DFT results

Formula & Symmetry & System & Functional & Remark & Result \\
\hline
O/Rh(111) & - & O adlayer at 5.3 at./nm² (3 at./cell), energetically preferred site of the most weakly held atom, rest of the layer still on the surface & rev-vdW-DF2 & - & largest displacement of a host atom (in the cell, from all its O atoms together) 0.05 Å; strain energy of the host lattice (in the cell, from all its O atoms together) 0.14 eV \\
nitrogen replacing one host atom in the outermost plane of the copper (111) surface & - & N does not stay on-site when relaxed & rev-vdW-DF2 & - & height of N above the clean surface's top atoms -0.11 Å; displacement of N from the lattice site 1.03 Å; distance from N to the nearest Cu 1.87 Å; Bader charge of N -0.96 e; largest displacement of a host atom 0.34 Å \\
surface reaction Ta(C2H5)Cl4_ads → TaCl4_ads + C2H5_ads on Al3Ta(110), Al termination & - & - & harmonic transition-state theory on r²SCAN+rVV10//rev-vdW-DF2 & the same calculation in rev-vdW-DF2 missed its lab check on barriers & log10 of the forward rate constant in s⁻¹ (200 °C) 6.4; log10 of the forward rate constant in s⁻¹ (300 °C) 7.6; log10 of the forward rate constant in s⁻¹ (400 °C) 8.4 \\
H adatom layer on NiAl(110) terminated by both Al and Ni atoms & - & surface cell area 0.94 nm² & rev-vdW-DF2 & - & work function (8.5 per nm²) 4.46 eV; mean Bader charge per adsorbate (8.5 per nm²) -0.43 e; work function (10.7 per nm²) 4.58 eV; mean Bader charge per adsorbate (10.7 per nm²) -0.47 e; work function (12.8 per nm²) 4.63 eV; mean Bader charge per adsorbate (12.8 per nm²) -0.48 e \\
gas-phase dissociative ionization e⁻ + SiH3CH2SiH2Me → SiH3CH2SiHCH3⁺ (rearranged) + H + 2 e⁻ & - & parent molecule: 1,3-disilabutane & B2GP-PLYP-D3(BJ)//ωB97X-D3(BJ) & not checked against measurements & thermochemical threshold energy at 0 K 10.08 eV \\
In1 N1 & - & H substitutional on N (HN), charge state +2, free-carrier scattering neglected, directionally averaged & r²SCAN + T-matrix and Boltzmann transport & this method missed its lab check on dopants that give free carriers; the defect's scattering is probably a little low; rough, as an atom is too loosely held to be harmonic & threshold defect concentration (lowering the lattice thermal conductivity at 300 K by 10%) 2.2e+18 cm⁻³; threshold defect concentration (lowering the lattice thermal conductivity at 300 K by 50%) 3.6e+19 cm⁻³ \\
Sr–Lu pair (neutral atoms, isolated) & - & lowest-lying state found, central collision (b = 0), energy in the centre-of-mass frame & scalar-relativistic LDA & not checked against measurements & distance of closest approach (at 1000 eV) 0.686 Å; distance of closest approach (at 3000 eV) 0.508 Å \\
gaseous Ni(CO)3(PH3) & - & name: tricarbonyl(phosphine)nickel & PBE0-D3(BJ)//ωB97X-D3(BJ) & not checked against measurements; the double hybrid and the other functionals disagree & vertical ionization energy 7.96 eV; adiabatic ionization energy 7.48 eV \\
the reaction SiN* → N* + Si* on Si-terminated NbSi2(10-12) & - & - & rev-vdW-DF2 & - & N-Si distance in the transition state (breaking bond) 3.84 Å; magnitude of the transition state's imaginary frequency (rigid slab) 56 cm-1; net Bader charge on the adsorbate in the transition state -1.47 e; zero-point correction to the forward barrier -0.01 eV \\
the aqueous conversion of [Al(C2HO4)(H2O)4]²⁺ (octahedral, singlet, ligand bound by 2 carboxyl O, protonated at carboxyl O) to [Al(C2HO4)(H2O)5]²⁺ (octahedral, singlet, ligand bound by 1 carboxyl O, protonated at carboxyl O) & - & balanced by liquid water; ligand, in any protonation state: oxalate & LC-ωPBE-D3(BJ)/SMD//B3LYP-D4 with no outer waters & not checked against measurements & standard Gibbs energy change at 25 °C 1.3 kJ/mol \\
bare NiSi(010), in the setting Pnma, whose b is the shortest axis & - & C atom (bonded to 2 O and C, and to Si of the surface) of intact adsorbed EtCOOH, coverage 0.89 per nm² & r²SCAN+rVV10 & the thin slab distorts; the surface is metastable, as it has a lower form; at best metastable, as a reacted form is lower; a bond of the surface opens & shortest bond length C-O 1.39 Å; longest bond length C-O 1.48 Å; bond length C-C 1.52 Å; bond length C-Si (to the surface) 2.01 Å; height above the adsorbate-free surface's top heavy atom 1.7 Å \\
Si(100)-(2×1):H with one H per dimer atom & - & reaction Si-H* + Hf(MeCp)2Me(OMe) → Si-Me* + HfH(MeCp)2(OMe) (Hf(MeCp)2Me(OMe) = methoxo(methyl)bis(methylcyclopentadienyl)hafnium), 1.18 nm² supercell & ωB97M-V//r²SCAN+rVV10 & not checked against measurements & reaction energy (from the separated reactants to the adsorbed products) -0.99 eV; reaction energy (from the separated reactants to the separated products) -0.26 eV; desorption energy of the gaseous product 0.73 eV \\
cubic Ge & Fd-3m, #227 & shear displacement of 1/2[1-10] across the (111) slip plane, shuffle-set slip, 10×10²⁰ conduction electrons per cubic centimeter & r2SCAN & not checked against measurements & unstable stacking fault energy (also relaxed sideways) 1091 mJ/m²; fraction of the slip at the energy's maximum (also relaxed sideways) 0.5 \\
gaseous GaH2(AsH3) & - & name: (arsine)dihydridogallium & binary-encounter-Bethe (BEB) theory on Hartree-Fock orbitals with an ωB97M-V threshold & not checked against measurements & total electron-impact ionization cross section at 50 eV 9.28 Å²; total electron-impact ionization cross section at 70 eV 9.30 Å²; total electron-impact ionization cross section at 100 eV 8.67 Å²; total electron-impact ionization cross section at 200 eV 6.59 Å²; total electron-impact ionization cross section at 500 eV 3.87 Å²; total electron-impact ionization cross section at 1000 eV 2.39 Å² \\
wurtzite-structure Al0.67Sc0.33N containing 8.33 at.% magnesium and 8.33 at.% silicon relative to total cations & - & unstressed single-domain crystal, disorder represented by a single Al24Sc16Si4Mg4N48 quasirandom cell & PBEsol & not checked against measurements & piezoelectric constant e33 2.83 C/m²; piezoelectric constant e31 -0.75 C/m²; piezoelectric constant e15 -0.26 C/m²; piezoelectric constant e31,f of a clamped film -2.94 C/m² \\
amorphous InGaZnO_x (In/Ga/Zn molar ratio 2/1/2) & - & O atom (bonded to 2 In and 1 Ga; to 1 In, 1 Ga and 1 Zn without the defect; 2.48 Å from the defect) at interstitial H (charge -1; as H on metal; nearest metals Zn at 1.6 Å, In at 2.1 Å, Zn at 2.5 Å, Ga at 2.5 Å and Zn at 3.2 Å) & r2SCAN & such values missed their lab check; a learned potential made the glass; usually not the lowest form at this charge; includes a lasting rearrangement of the glass & quadrupole coupling C_Q of ¹⁷O -4.08 MHz; field-gradient asymmetry η 0.73 \\
amorphous In-Ga-O with In:Ga = 3:1 & - & In atom (bonded to 6 O; 3.02 Å from the defect) at interstitial H (charge -1; as H on metal; nearest metals Ga at 1.5 Å, Ga at 3.0 Å, In at 3.0 Å, Ga at 3.1 Å and Ga at 3.2 Å) & r2SCAN & such values missed their lab check, which had only other elements; a learned potential made the glass; usually not the lowest form at this charge & quadrupole coupling C_Q of ¹¹⁵In -213 MHz; field-gradient asymmetry η 0.59 \\
low-density amorphous InGaZnO4 (5.24 g/cm³) & - & Zn atom (bonded to 5 O at 2.01 to 2.13 Å), quenched structure 4, no defects & LAK on r²SCAN geometries & such values missed their lab check; a learned potential made the glass & quadrupole coupling C_Q of ⁶⁷Zn 22.9 MHz \\
Mo(C6H6)2 adsorbed on hydroxylated anatase TiO2(001), with 4.7 terminal OH per nm² & - & coverage 0.78 per nm², intact & r²SCAN+rVV10 & the gap nearly closes, so it's sensitive to the cell and method; the real surface's reconstruction is left out & shortest nonbonded distance from adsorbate H to surface Ti 3.14 Å; largest change in Mo-C bond length on adsorption 0.018 Å \\
the gas-phase ion-pair formation e⁻ + AlH2(OH2) → AlH(OH2)⁺ + H⁻ + e⁻ & - & - & B2GP-PLYP-D3(BJ)//ωB97X-D3(BJ) & not checked against measurements & thermochemical threshold energy at 0 K 8.47 eV \\
otherwise clean pseudomorphic Si0.75Ge0.25(001)-2×1 on Si (−1.0% in-plane strain) & - & reaction Cl* + H* → HCl(g) (recombinative desorption) at the two atoms of one dimer (Ge-Cl and Ge-H), 2.36 nm² surface cell & transition-state theory on r²SCAN+rVV10 & this method missed its lab check on barriers; one random arrangement of the alloy; the products lie above the transition state & log10 of the rate constant of crossing the barrier in s⁻¹ (400 °C) 1.2; log10 of the rate constant of crossing the barrier in s⁻¹ (600 °C) 4.0; log10 of the rate constant of crossing the barrier in s⁻¹ (800 °C) 5.7; log10 of the rate constant of crossing the barrier in s⁻¹ (1000 °C) 6.9 \\
gaseous GaMe2(OtBu) & - & name: (tert-butoxo)dimethylgallium & r²SCAN-D4//ωB97X-D3(BJ) & not checked against measurements & vertical ionization energy 8.77 eV; adiabatic ionization energy 8.22 eV \\
gas-phase reaction SiCl(CH3)3 + Si(OH)2(OSiH3)2 → Si(CH3)3(OSi(OH)(OSiH3)2) + HCl & - & second reactant: a molecular model of a geminal silanol; surface modeled: silica & ωB97M-V//ωB97X-D3(BJ) & not checked against measurements & reaction enthalpy at 298 K -19.0 kJ/mol; Gibbs energy of reaction at 100 °C and 1 bar -8.1 kJ/mol; Gibbs energy of reaction at 200 °C and 1 bar -4.0 kJ/mol; Gibbs energy of reaction at 300 °C and 1 bar 0.3 kJ/mol; Gibbs energy of reaction at 400 °C and 1 bar 4.7 kJ/mol \\
gas-phase dissociative electron attachment e⁻ + TaF4(OtBu) → TaF4 + OtBu⁻ & - & - & ωB97M-V//ωB97X-D3(BJ) & not checked against measurements & thermochemical threshold energy at 0 K 3.00 eV \\
the reaction CH3NH2* → CH3NH* + H* on Mo/N-terminated β-Mo2N(001) & - & - & RPBE//rev-vdW-DF2 & - & activation barrier from the adsorbed reactant 1.23 eV; energy of the transition state relative to the gas-phase reactant 0.49 eV \\
(1 1 0)-oriented orthorhombic Ni2 Si1 surface & Pnma, #62 & outer planes as cut: Ni/Ni/Ni/Si at depths of 0.0/0.2/0.6/0.8 Å, axes: 5.0 × 3.7 × 7.0 Å & RPBE//rev-vdW-DF2 & not checked against measurements & surface energy (at mid-range chemical potentials) 1.89 J/m2 \\
a-SiCN:H with 39 at.% H (modeled as Si36N22C28H54) & - & reaction Si-N + NH3 → Si-NH2 + H-N of one molecule with one Si-N bond, a single 1.77 Å bond taken as typical, Si under attack has 1 Si–N and 3 Si–C bonds, leaving N bridges 3 Si with angles of 113° and 119° to the attacked bond & r²SCAN+rVV10 & this method missed its lab check on reaction energies; the glass is a bond-switching model & free energy of reaction (each gas at 1 bar, 25 °C) 1.68 eV; free energy of reaction (each gas at 1 bar, 400 °C) 2.28 eV; free energy of reaction (each gas at 1 bar, 900 °C) 3.03 eV \\
Y-doped wurtzite Zn0.67Mg0.33O with Y on 8.33% of cation sites and charge-compensating vacancies on 4.17% of cation sites & - & unstressed, disorder represented by a single Zn26Mg16Y4O48 quasirandom cell & r²SCAN+rVV10 & - & mean Born effective charge of Zn (perpendicular to c) 2.01 e; mean Born effective charge of Zn (along c) 2.04 e; mean Born effective charge of Mg (perpendicular to c) 1.89 e; mean Born effective charge of Mg (along c) 1.98 e; mean Born effective charge of Y (perpendicular to c) 3.43 e; mean Born effective charge of Y (along c) 3.69 e \\
C2H4* on Si-terminated PtSi(011) (setting with b < a < c) & - & - & detailed balance with unit sticking on r²SCAN+rVV10//rev-vdW-DF2 & the same calculation in rev-vdW-DF2 missed its lab check on binding energies & log10 of the desorption rate constant in s⁻¹ (200 °C) -4.9; log10 of the desorption rate constant in s⁻¹ (300 °C) -1.1; log10 of the desorption rate constant in s⁻¹ (400 °C) 1.6 \\
(0001) face of beta-Si3N4 carrying 6.0 NH2 and 6.0 NH groups per square nanometer & - & etch step (*N)2(*NH)SiF + HF(g) → (*N)2SiF2···*NH2 (HF adding across the Si-N back bond (to *NH); biaxially strained by -4%), 1.38 nm² surface cell & HSE06-D3(BJ)//r²SCAN+rVV10 with a ωB97M-V cluster correction & r2SCAN+rVV10 missed its lab check on barriers; a lower path may exist & activation barrier (from the adsorbed state) 1.47 eV; transition-state energy (relative to the separated reactants) 1.02 eV; reverse barrier 0.68 eV \\
hydroxylated monoclinic ZrO2(-111), with 4.5 bridging OH per nm², carrying the product of O-H* + MoO2Cl2 → O-MoO2Cl* + HCl & - & reaction MoO2Cl* + H2 → MoHOCl(OH)*, in-plane cell area 1.33 nm², pressure of the gas 10 Pa & transition-state theory on r²SCAN+rVV10 & not checked against measurements; the precursor's own reaction is doubtful; with estimated vibrations & log10 of the prefactor of the reaction from the adsorbed state in s⁻¹ (250 °C) 11.5; log10 of the rate constant of the reaction from the adsorbed state in s⁻¹ (250 °C) -4.7 \\
cubic Al1 Ru1 & Pm-3m, #221 & Au diffusion by exchange with a vacancy, substitutional on the Ru site, paired with V_Ru & r2SCAN & this method missed its lab check; an upper bound & activation energy of diffusion at a fixed vacancy concentration 2.17 eV \\